DFT results

r2SCAN gives Sb substituting for As (Sb_As) in orthorhombic platinum nickel arsenide Pt₅NiAs (No. 47) (1 out of 4) (remark: doubtful: it includes the strain energy of another functional's geometry) a ΔE_sub of -0.24 eV.
LDA gives Mg substituting for W (Mg_W) in tetragonal calcium tungsten oxide CaWO₄ (No. 88) (1 out of 8) (remark: doubtful: it includes the strain energy of another functional's geometry) a ΔE_sub of 10.04 eV.
HSE06 predicts that Zn substituting for Al (Zn_Al) (next to 6 Al, 2 Cu, 1 Mo and 3 W) in tetragonal W-Mo-Cu-Al compound W₃MoCu₂Al₁₀ (No. 123) (1 out of 20) has a ΔE_sub of 0.77 eV.
BEEF-vdW predicts that Sn substituting for Ge (Sn_Ge) (site 1 of 2) in tetragonal Si₄CGe₃ (No. 115) (1 out of 12) (remark: doubtful: it includes the strain energy of another functional's geometry) has a ΔE_sub of 1.06 eV.
PET-OMat-S (machine-learned potential) gives Cd substituting for Sc (Cd_Sc) in monoclinic lithium scandium manganese sulfide Li₂ScMnS₄ (No. 10) (1 out of 4) a ΔE_sub of 4.28 eV.
PBEsol predicts that Pt substituting for Hg (Pt_Hg) in monoclinic mercury molybdenum oxide Hg₂Mo₂O₇ (No. 13) (1 out of 8) has a ΔE_sub of 1.29 eV.
PBEsol predicts that Zn substituting for Al (Zn_Al) in tetragonal Ti₂VIr₂CoAl₂ (No. 115) (1 out of 8) has a ΔE_sub of 1.04 eV.
r2SCAN predicts that S substituting for As (S_As) (site 1 of 2) in monoclinic B₄PAs₂Sb (No. 8) (1 out of 12) has a ΔE_sub of 1.62 eV.
r²SCAN+SOC gives Lu substituting for Ta (Lu_Ta) in tetragonal tantalum molybdenum nitride TaMoN (No. 129) (1 out of 8) a ΔE_sub of -1.17 eV.
MACE-MPA-0 (machine-learned potential) predicts that Cu substituting for Hg in Hg3AsS4Br (P63mc) (1 in 12) has a ΔE_sub of 0.13 eV.
r²SCAN+SOC predicts that Na substituting for K (Na_K) in hexagonal Cs-K-Bi compound Cs₅KBi₂ (No. 187) (1 out of 4) (remark: doubtful: it includes the strain energy of another functional's geometry) has a ΔE_sub of 0.21 eV.
LDA predicts that Ga substituting for Si (Ga_Si) (next to 1 Ge and 3 Si) in tetragonal Ge₂Si₃ (No. 80) (1 out of 24) (remark: doubtful: it includes the strain energy of another functional's geometry) has a ΔE_sub of 0.50 eV.